[DFT-r2SCAN] Sc8Ga4C3N (R-3m), no spin: density = 4.28 g/cm³, cohesive energy = 5.28 eV/atom, states at Fermi level = 0.231 per eV per atom
[the study of a defect in HSE06 (with r2SCAN's lattice and size correction)] Bi₂O₆S (C2/c, No. 15), fluorine dopant on an oxygen site (F_O): defect's acceptor level by HSE06, above the valence-band top = 2.24 eV, defect's deepest level by HSE06, from the nearer band edge = 1.82 eV, dopant donor level below the conduction-band bottom, by HSE06 = 1.82 eV
[RPBE] MoTaB₂ (Amm2, No. 38), (111) slab (remark: on the TaB side of (111), O next to Ta, H to B and Ta): barrier to splitting adsorbed H2O in RPBE = 0.46 eV, transition-state energy for splitting H2O in RPBE = -0.22 eV, energy of H2O's fragments side by side in RPBE = -1.55 eV
[r2SCAN, against HSE06's band edges] Al₂CaO₄ (P2₁/c, No. 14), arsenic dopant on an oxygen site (As_O): peak of the defect's emission = 2.73 eV, defect's classical barrier to capture = 1.77 eV
[DFT-r2SCAN] Al₄CoNd (Pmma, No. 51): density = 4.91 g/cm³, energy above competing phases = -2 meV/atom, states at Fermi level = 0.25 per eV per atom
[DFT-r2SCAN] Zn₃Ag₂Y (P6/mmm, No. 191): magnetic moment = 0.00 μB per atom
[HSEsol] Ga₁₆ZnMg₇Te₁₆Se₁₆ (C2, No. 5): calculated band gap = 2.26 eV
[DFT-HSE06] natisite-type VLi₂SiO₅ (remark: the magnetic order is undecided): magnetic moment = 0.00 μB per atom
[r2SCAN+rVV10] Ta₂Bi₂SrO₉ (I4/mmm, No. 139): magnetic moment = 0.00 μB per atom
[DFT-PBEsol] GeSi₂O₆ (C2/c, No. 15): bulk modulus = 12 GPa
[r2SCAN+rVV10] Ca₅Si₂N₆ (C2/c, No. 15): magnetic moment = 0.00 μB per atom
[DFT-HSE06] Nb₈Sr₁₆PO₂₄N₇ (P2/m, No. 10): calculated band gap = 0.80 eV
[r2SCAN+rVV10] Rh₂MgGe (Fm3̄m, No. 225): shear modulus = 83 GPa, Young's modulus = 218 GPa
[r2SCAN+rVV10] Mg₂BaP₂ (P3̄m1, No. 164): bulk modulus = 56 GPa
[the study of a defect (r2SCAN+rVV10, against HSE06's band edges)] trigonal Te, interstitial sodium atom (Naᵢ): defect's formation energy in mid-gap, under the growth that favours it = 1.20 eV, interstitial's formation energy in mid-gap, from its element = -0.68 eV
[RPBE] ThCr2Si2-type SrCo2P2 (I4/mmm), (001) surface: adsorption energy of N by RPBE = -0.09 eV